With r2SCAN+rVV10, we obtain for the reaction AlMe3 → AlMe2* + Me* (AlMe3 = trimethylaluminium) at a full inhibitor layer of butanethiol (bound by BuSH → C4H9S* + ½ H2; 5.7 per nm²), less one molecule per cell, on bare Ru(0001) (1.57 nm² cell) a length of the reacting Al–C bond in the transition-state structure of 2.54 Å, a length of the reacting Al–Ru bond in the transition-state structure of 2.45 Å and a length of the reacting C–Ru bond in the transition-state structure of 2.19 Å. Calculations on the reaction AlEt3 → AlEt2* + Et* (AlEt3 = triethylaluminium) at a full inhibitor layer of (dimethylamino)trimethylsilane (bound by SiMe3(NMe2) → SiC5H14N* + ½ H2; 2.0 per nm²) on clean (110) facet of Mo (lateral cell area: 1.54 nm²) with r2SCAN+rVV10 (remark: the inhibitors move aside, over an unknown barrier) yield a length of the reacting Al–C bond in the transition-state structure of 2.81 Å, a length of the reacting Al–Mo bond in the transition-state structure of 2.78 Å and a length of the reacting C–Mo bond in the transition-state structure of 2.37 Å.